First-principles data

We ran r2SCAN on the 14 O atoms (those within 4 Å of the defect) at an O vacancy holding one H (charge -1; as H on metal; the missing O was bonded to 1 In and 2 Ga; nearest metals Ga at 1.7 Å, Ga at 1.9 Å, In at 1.9 Å, In at 3.2 Å and In at 3.3 Å) in amorphous InGaO_x (In/Ga = 2/1) (remark: not checked against measurements; a learned potential made the glass; it may ionize in a larger cell; metals trap two of the electrons, and in HSE06 such forms are almost never as stable as charge +1; without the cell's charged background, about 0.2 eV higher per unit of positive charge) and found that its average initial-state O 1s BE shift vs. the same atoms in the defect-free cell is -0.06 eV.
When the 11 non-hydroxyl O atoms (those within 4 Å of the defect) at interstitial H (charge +1; as a hydroxyl; nearest metals Zn at 2.4 Å, Zn at 2.4 Å, In at 2.6 Å, Ga at 2.7 Å and In at 2.9 Å) in amorphous In-Ga-Zn oxide (In:Ga:Zn = 5:1:6) is calculated with r2SCAN (remark: not checked against measurements; a learned potential made the glass; without the cell's charged background, about 0.2 eV higher per unit of positive charge), the average initial-state O 1s BE shift vs. the same atoms in the defect-free cell is 0.09 eV.
When the 102 O atoms in non-crystalline In–Ga–Zn oxide with [In]:[Ga]:[Zn] = 3:2:1 (sample 4, generated by quenching, no defect introduced) is calculated with r2SCAN (remark: not checked against measurements; a learned potential made the glass), the initial-state ΔBE(O 1s), avg. of the 9 atoms bonded to 3 In + 1 Zn vs. avg. of all O is -0.08 eV, the site-averaged O 1s binding energy shift ΔE<sub>B</sub> neglecting final-state effects for the 4 atoms with a first coordination shell of 4 In, relative to the overall O average is 0.13 eV, the initial-state ΔBE(O 1s), avg. of the 11 atoms bonded to 1 In + 2 Ga vs. avg. of all O is 0.06 eV, the average initial-state O 1s binding energy shift of the 5 atoms coordinated by 1 In, 2 Ga and 1 Zn relative to the overall O average is 0.28 eV, the average initial-state O 1s binding energy shift of the 7 atoms coordinated by 1 In, 1 Ga and 1 Zn relative to the overall O average is -0.27 eV and the average initial-state O 1s binding energy shift of the 4 atoms coordinated by 1 In, 1 Ga and 2 Zn relative to the overall O average is 0.11 eV.
We ran r2SCAN on the 14 O atoms (those within 4 Å of the defect) at an O vacancy holding one H (charge +1; as H on metal; the missing O was bonded to 1 Ga and 2 Zn; nearest metals Ga at 1.7 Å, Zn at 1.9 Å, Zn at 3.3 Å, Zn at 3.3 Å and Ga at 3.3 Å) in amorphous GaZnO_x (Ga/Zn = 1/2) (remark: not checked against measurements; a learned potential made the glass; without the cell's charged background, about 0.2 eV higher per unit of positive charge) and found that its average initial-state O 1s BE shift vs. the same atoms in the defect-free cell is 0.05 eV.
We ran r2SCAN on the 11 non-hydroxyl O atoms (those within 4 Å of the defect) at interstitial H (charge -1; as a hydroxyl; nearest metals Zn at 2.4 Å, Zn at 2.5 Å, In at 2.7 Å, In at 2.9 Å and In at 3.0 Å) in non-crystalline In–Ga–Zn oxide with [In]:[Ga]:[Zn] = 2:1:2 (remark: not checked against measurements; a learned potential made the glass; it may ionize in a larger cell; metals trap two of the electrons, and in HSE06 such forms are almost never as stable as charge +1; includes a lasting rearrangement of the glass; without the cell's charged background, about 0.2 eV higher per unit of positive charge) and found that its average initial-state O 1s BE shift vs. the same atoms in the defect-free cell is -0.08 eV.
When the 10 O atoms (those within 4 Å of the defect) at an O vacancy (charge +2; the missing O was bonded to 3 Ga; nearest metals Ga at 2.3 Å, Ga at 2.4 Å, Ga at 2.7 Å, Zn at 2.9 Å and Ga at 3.1 Å) in amorphous GaZnO_x (Ga/Zn = 2/1) is calculated with r2SCAN (remark: not checked against measurements; a learned potential made the glass; includes a lasting rearrangement of the glass; without the cell's charged background, about 0.2 eV higher per unit of positive charge), the average initial-state O 1s BE shift vs. the same atoms in the defect-free cell is 0.21 eV.
When the 14 O atoms (those within 4 Å of the defect) at an O vacancy holding one H (charge -1; as H on metal; the missing O was bonded to 3 Ga; nearest metals Ga at 1.7 Å, Ga at 1.8 Å, Ga at 2.2 Å, In at 3.2 Å and Ga at 3.4 Å) in amorphous In-Ga oxide (In:Ga = 1:5) is calculated with r2SCAN (remark: not checked against measurements; a learned potential made the glass; metals trap two of the electrons, and in HSE06 such forms are almost never as stable as charge +1; without the cell's charged background, about 0.2 eV higher per unit of positive charge), the average initial-state O 1s BE shift vs. the same atoms in the defect-free cell is 0.02 eV.
We ran r2SCAN on the 12 non-hydroxyl O atoms (those within 4 Å of the defect) at interstitial H (charge -1; as a hydroxyl; nearest metals In at 2.3 Å, Zn at 2.5 Å, In at 2.5 Å, In at 2.7 Å and Zn at 3.0 Å) in non-crystalline In–Ga–Zn oxide with [In]:[Ga]:[Zn] = 5:1:3 (remark: not checked against measurements; a learned potential made the glass; metals trap two of the electrons, and in HSE06 such forms are almost never as stable as charge +1; includes a lasting rearrangement of the glass; without the cell's charged background, about 0.2 eV higher per unit of positive charge) and found that its average initial-state O 1s BE shift vs. the same atoms in the defect-free cell is -0.05 eV.
When the 12 O atoms (those within 4 Å of the defect) at an O vacancy (charge +2; the missing O was bonded to 3 In; nearest metals In at 2.5 Å, In at 2.6 Å, In at 2.6 Å, In at 3.4 Å and In at 3.4 Å) in amorphous InZnO_x (In/Zn = 5/1) is calculated with r2SCAN (remark: not checked against measurements; a learned potential made the glass; without the cell's charged background, about 0.2 eV higher per unit of positive charge), the average initial-state O 1s BE shift vs. the same atoms in the defect-free cell is 0.31 eV.
When the 11 O atoms (those within 4 Å of the defect) at an O vacancy (charge +2; the missing O was bonded to 2 Ga and 1 Zn; nearest metals Ga at 1.6 Å, Ga at 2.4 Å, Zn at 2.8 Å, Ga at 3.4 Å and Ga at 3.6 Å) in amorphous GaZnO_x (Ga/Zn = 5/1) is calculated with r2SCAN (remark: not checked against measurements; a learned potential made the glass; without the cell's charged background, about 0.2 eV higher per unit of positive charge), the average initial-state O 1s BE shift vs. the same atoms in the defect-free cell is 0.17 eV.
When the 15 O atoms (those within 4 Å of the defect) at an O vacancy holding one H (charge -1; as H on metal; the missing O was bonded to 1 In and 3 Zn; nearest metals Zn at 1.7 Å, Zn at 1.9 Å, In at 2.0 Å, Zn at 2.1 Å and Zn at 3.3 Å) in non-crystalline In–Ga–Zn oxide with [In]:[Ga]:[Zn] = 3:1:2 is calculated with r2SCAN (remark: not checked against measurements; a learned potential made the glass; it may ionize in a larger cell; metals trap two of the electrons, and in HSE06 such forms are almost never as stable as charge +1; without the cell's charged background, about 0.2 eV higher per unit of positive charge), the average initial-state O 1s BE shift vs. the same atoms in the defect-free cell is 0.04 eV.
We ran r2SCAN on the 11 non-hydroxyl O atoms (those within 4 Å of the defect) at interstitial H (charge -1; as a hydroxyl; nearest metals Ga at 2.4 Å, Ga at 2.5 Å, Ga at 2.7 Å, Ga at 2.7 Å and Ga at 2.8 Å) in Ga<sub>2</sub>O<sub>3</sub> in the amorphous state (remark: not checked against measurements; a learned potential made the glass; metals trap two of the electrons; without the cell's charged background, about 0.2 eV higher per unit of positive charge) and found that its average initial-state O 1s BE shift vs. the same atoms in the defect-free cell is -0.01 eV.
We ran r2SCAN on the 102 O atoms in non-crystalline In–Ga–Zn oxide with [In]:[Ga]:[Zn] = 2:3:1 (sample 5, generated by quenching, no defect introduced) (remark: not checked against measurements; a learned potential made the glass) and found that its average initial-state O 1s binding energy shift of the 4 atoms coordinated by 1 In, 1 Ga and 2 Zn relative to the overall O average is 0.18 eV.
When the 12 O atoms (those within 4 Å of the defect) at an O vacancy holding one H (charge +1; as H on metal; the missing O was bonded to 2 In and 1 Ga; nearest metals Ga at 1.9 Å, In at 2.3 Å, In at 2.3 Å, Zn at 3.0 Å and In at 3.7 Å) in non-crystalline In–Ga–Zn oxide with [In]:[Ga]:[Zn] = 1:2:1 is calculated with r2SCAN (remark: not checked against measurements; a learned potential made the glass; without the cell's charged background, about 0.2 eV higher per unit of positive charge), the average initial-state O 1s BE shift vs. the same atoms in the defect-free cell is 0.16 eV.
We ran r2SCAN on the 11 O atoms (those within 4 Å of the defect) at an O vacancy (charge +2; the missing O was bonded to 4 Zn; nearest metals Zn at 2.4 Å, Zn at 2.8 Å, Zn at 3.0 Å, Zn at 3.1 Å and Ga at 3.6 Å) in non-crystalline In–Ga–Zn oxide with [In]:[Ga]:[Zn] = 1:3:6 (remark: not checked against measurements; a learned potential made the glass; includes a lasting rearrangement of the glass; without the cell's charged background, about 0.2 eV higher per unit of positive charge) and found that its average initial-state O 1s BE shift vs. the same atoms in the defect-free cell is 0.16 eV.
We ran r2SCAN on the 12 O atoms (those within 4 Å of the defect) at an O vacancy holding one H (charge +1; as H on metal; the missing O was bonded to 2 Ga and 2 Zn; nearest metals Ga at 1.8 Å, Ga at 2.1 Å, Zn at 2.4 Å, Zn at 2.4 Å and Zn at 3.5 Å) in amorphous GaZnO_x (Ga/Zn = 1/1) (remark: not checked against measurements; a learned potential made the glass; without the cell's charged background, about 0.2 eV higher per unit of positive charge) and found that its average initial-state O 1s BE shift vs. the same atoms in the defect-free cell is 0.15 eV.